{"compound": "Cd1 Hg3 S2 Te2", "space_group": "R3m, No. 160", "system": "arsenic substituting for sulfur (site 2 of 2), 12.5% As doping", "method": "r²SCAN", "lattice constant a [Å]": 4.407, "lattice constant c [Å]": 43.79, "mean distance from the doped site to its 4 nearest neighbours [Å]": 2.565, "change in volume per atom [%]": 0.536}
{"compound": "ZrAuGa", "space_group": "P63mc", "method": "optPBE-vdW", "remark": "doubtful: it includes the strain energy of another functional's geometry", "energy of formation [eV/atom]": -0.6}
{"compound": "Ba1 Ga3 Mg1(100)", "space_group": "I-4m2, No. 119", "system": "13.5 Å thick", "method": "HSE", "density of states within about 0.2 eV of the Fermi level [states/eV per atom]": 0.377}
{"compound": "Ge2 Np1 Pd2(100)", "space_group": "I4/mmm, No. 139", "system": "6.2 Å thick", "method": "GGA-PBEsol", "density of states within about 0.2 eV of the Fermi level [states/eV per atom]": 1.839, "spin polarisation near the Fermi level [%]": 67.89}
{"compound": "Ba1 Cu4 P2(110)", "space_group": "C2/m, No. 12", "system": "3.8 Å thick", "method": "HSE", "density of states within about 0.2 eV of the Fermi level [states/eV per atom]": 0.132}
{"compound": "Fe2 Ru2 V3", "system": "film with its surfaces parallel to the (0001) planes, thickness t ≈ 12 Å (ordered-cell indices)", "method": "GAM", "remark": "doubtful", "work function [eV]": 4.1}
{"compound": "Au2 Pd9 Zn1", "space_group": "P4/mmm, No. 123", "system": "copper substituting for palladium (site 1 of 4), 1 of 18 replaced", "method": "r²SCAN", "lattice constant a [Å]": 3.954, "lattice constant c [Å]": 11.55, "mean distance from the doped site to its 12 nearest neighbours [Å]": 2.688, "change in volume per atom [%]": -0.913}
{"compound": "Hf2 Se4 Te2 Zr1", "space_group": "Cm, No. 8", "system": "isolated sheet, number of layers: 2", "method": "rev-vdW-DF2", "density of states within about 0.2 eV of the Fermi level [states/eV per atom]": 0.185}
{"compound": "In2 O5 Sr2(100)", "space_group": "C2/m, No. 12", "system": "19.2 Å thick", "method": "mBEEF", "ionization energy [eV]": 4.2}
{"compound": "K3Ta2NbO9", "space_group": "Cmmm", "system": "neutral F interstitial, 30-atom cell", "method": "HSE", "calculated widest gap near the Fermi level [eV]": 2.962, "calculated gap between filled and empty levels [eV]": 2.962, "net spin moment of the cell [μB]": 1, "largest spin moment on one atom [μB]": 0.727}
{"compound": "Rh5 W3", "space_group": "Amm2, No. 38", "system": "neutral rhodium on the tungsten site (site 3 of 3), simulation box of 32 atoms", "method": "GGA-PBEsol", "density of states within about 0.4 eV of the Fermi level [states/eV per atom]": 0.773}
{"compound": "Ag2 Ra1 Se4 Si1(001)", "space_group": "I222, No. 23", "system": "12.5 Å thick", "method": "GGA-PBEsol", "electron affinity [eV]": 3.8}
{"compound": "Ge1 N4 Si2", "space_group": "P2_1/m, No. 11", "method": "r²SCAN", "calculated widest gap near the Fermi level [eV]": 4.263, "calculated gap between filled and empty levels [eV]": 4.263}
{"compound": "Al1 Mn2 Pd9", "space_group": "P4/mmm, No. 123", "system": "neutral vacancy on the palladium sublattice (site 3 of 4), 48-site supercell, all Δμ = 0 relative to the elemental phases", "method": "N12", "remark": "doubtful: it includes the strain energy of another functional's geometry", "defect formation energy [eV]": 1.8}
{"compound": "Co3 Si1", "space_group": "P6_3/mmc, No. 194", "system": "magnesium substituting for silicon, 1 of 6 replaced", "method": "AM05", "remark": "doubtful: it includes the strain energy of another functional's geometry", "substitution energy [eV]": 3.5}
{"compound": "Cl3 Li6 N1(11-20)", "space_group": "P-3m1, No. 164", "system": "7.2 Å thick", "method": "HSE", "surface energy [J/m2]": 0.4}
{"compound": "Au3 Hf2(110)", "space_group": "I4/mmm, No. 139", "system": "4.9 Å thick", "method": "r²SCAN", "work function [eV]": 4.3}
{"compound": "LaCoC", "space_group": "P21/c", "system": "(010) surface, 6.2 Å film", "method": "GGA-PBEsol", "surface energy [J/m2]": 1.6}
{"compound": "La2Cu3Si", "space_group": "P63/mmc", "system": "neutral Si vacancy, 36-atom cell", "method": "r²SCAN", "mean outward shift of the defect site's first shell of neighbours [Å]": 0.018, "largest shift of a host atom [Å]": 0.094}
{"compound": "H2 La1 O4 Yb1", "space_group": "Pm, No. 6", "method": "mBEEF", "mean electron mass [m_e]": 0.63}
{"compound": "chalcopyrite CuBSe2", "space_group": "I-42d, No. 122", "method": "r²SCAN", "lattice constant a [Å]": 5.292, "lattice constant c [Å]": 9.666}
{"compound": "Ba2 H2 Se3 Te1 Y2", "space_group": "Fmmm, No. 69", "method": "r²SCAN", "mean electron mass [m_e]": 0.43}
{"compound": "Ag1 Au1 F6", "space_group": "R-3, No. 148", "method": "GGA-PBEsol", "median energy of the optical transitions [eV]": 0.684}
{"compound": "Ca2 In4 O9 Sr1", "space_group": "R32, No. 155", "method": "HSE", "volume [Å³/atom]": 14}